Computed values

MnPdTe₂ [R3m, no. 160] by PBEsol+DMFT → largest lasting moment of a d shell in the paramagnet 3.755 μB, largest instantaneous moment of a d shell 3.882 μB
Rb₂VAs₂ [Ibam, no. 72] by PBEsol+DMFT → largest lasting moment of a d shell in the paramagnet 1.051 μB, largest instantaneous moment of a d shell 2.048 μB
Ti₂Pt₂Se₅Te₃ [P3m1, no. 156], neutral Se vacancy (site 4 of 5), supercell of 36 atoms by PBEsol+DMFT → largest lasting moment of a d shell in the paramagnet 0.221 μB, largest instantaneous moment of a d shell 1.499 μB
Co₃Si [P6₃/mmc, no. 194], Zn at the Si position, 1-in-6 replacement by PBEsol+DMFT → largest lasting moment of a d shell in the paramagnet 0.450 μB, largest instantaneous moment of a d shell 1.487 μB
gamma-PdCl₂ [P2₁/c, no. 14] by PBEsol+DMFT → largest lasting moment of a d shell in the paramagnet 0.024 μB, largest instantaneous moment of a d shell 0.836 μB
Ti₂Cr₂GaS₈ [Imm2, no. 44], Se at the S position (next to 2 Cr, 1 Ga and 1 Ti), 1-in-16 replacement by PBEsol+DMFT → largest lasting moment of a d shell in the paramagnet 3.010 μB, largest instantaneous moment of a d shell 3.257 μB
MgMoN₂ [P6₃/mmc, no. 194], Ir at the Mo position, 1-in-8 replacement by PBEsol+DMFT → largest lasting moment of a d shell in the paramagnet 0.077 μB, largest instantaneous moment of a d shell 1.675 μB
HfNbSn [I4/mmm, no. 139] by PBEsol+DMFT → largest lasting moment of a d shell in the paramagnet 0.085 μB, largest instantaneous moment of a d shell 1.721 μB, mass enhancement of the quasiparticles 1.062